Simulation summary

Within r2SCAN+rVV10, the reaction Hf-O + HCl → Hf-Cl + H-O of one molecule with one Hf-O bond in non-crystalline HfSiO4 (at one 2.24 Å bond picked as typical, with the attacked Hf bonded to 6 O, and the leaving O to 1 Si and 2 Hf at angles of 104° and 127° to the bond, in the product) (remark: a learned potential made the glass; other bonds change too; the molecule splits at another bond first; the attacked bond doesn't fully break) is found to have a leaving-group distance d(Hf–O_lg) at the attacked Hf of 2.73 Å, a d(Hf–Cl) between the attacked atom and the Cl from the molecule of 2.55 Å, a separation of the migrating hydrogen from the molecule-derived chlorine of 3.33 Å and an O···H distance (leaving atom to transferred atom) of 0.98 Å. Within r2SCAN+rVV10, the reaction Hf-O + H2 → Hf-H + H-O of one molecule with one Hf-O bond in non-crystalline HfO2 (at one 2 Å bond picked as typical, with the attacked Hf bonded to 5 O, and the leaving O to 4 Hf at angles of 102°, 108° and 123° to the bond, at the transition state) (remark: a learned potential made the glass; other bonds change too; the attacked bond doesn't fully break; a higher saddle may lie on the way) is found to have a leaving-group distance d(Hf–O_lg) at the attacked Hf of 2.11 Å, a r(Hf_attacked–H_mol) for the molecule's attacking atom of 1.98 Å, a distance between the attacking H of the molecule and the transferred H of 2.01 Å and an O···H distance (leaving atom to transferred atom) of 0.98 Å.